Within HSE06, the BaInPd(110) surface (No. 12) (8.8 Å thick film) is found to have a work function φ of 3.41 eV.
the CuPd2Zr(100) surface (No. 59) (9.1 Å thick film) was studied in rev-vdW-DF2, where its work function φ equals 4.59 eV.
Within BLYP, neutral antisite Ga on the Te sublattice (GaTe) in a sheet of GaHgITe (36-atom supercell) (remark: doubtful) is found to have a work function φ of 4.81 eV.
The (110) surface of WMo2Cr (P4/mmm) (4.3 Å film) was studied in r2SCAN+rVV10, where its work function φ equals 4.65 eV.